(10-10)-oriented Hf<sub>3</sub>N<sub>4</sub>Zr surface (P6<sub>3</sub>/mmc), top layer Zr (out of Hf<sub>2</sub>ZrN<sub>2</sub>), then 2 N (out of Hf<sub>2</sub>N<sub>4</sub>), 2 Hf (out of Hf<sub>2</sub>ZrN<sub>2</sub>), ZrN<sub>2</sub> (out of Hf<sub>2</sub>ZrN<sub>2</sub>), Hf<sub>2</sub>N<sub>2</sub> (out of Hf<sub>2</sub>N<sub>4</sub>), Hf<sub>2</sub>N<sub>2</sub> (out of Hf<sub>2</sub>ZrN<sub>2</sub>) and Hf<sub>2</sub>ZrN<sub>2</sub> by r2SCAN -> electron work function 2.8 eV
N<sub>3</sub>Sr<sub>2</sub>V (C2/c), Si dopant on a N site (Si<sub>N</sub>), Wyckoff position 8f (0.22, 0.34, 0.37) by r2SCAN with HSE06 band edges -> ε(3+/2+) − E<sub>v</sub> 0.78 eV, E<sub>c</sub> − ε(3+/2+) 1.76 eV, ε(2+/+) − E<sub>v</sub> 1.07 eV, E<sub>c</sub> − ε(2+/+) 1.47 eV, ε(+/-) − E<sub>v</sub> 1.84 eV, E<sub>c</sub> − ε(+/-) 0.70 eV
barium squarate (BaC<sub>4</sub>O<sub>4</sub>) (I4/mcm), (100) face, top layer 2 O, then 2 C, from the bulk band edges by r2SCAN -> E<sub>vac</sub> − E<sub>CBM</sub> 2.5 eV
Ga2O3, F migration by the vacancy mechanism, β-phase, on O's site, paired with a vacancy of O, charge +1 by HSE06 (remark: this method missed its lab check) -> [0 1 0] migration barrier 3.52 eV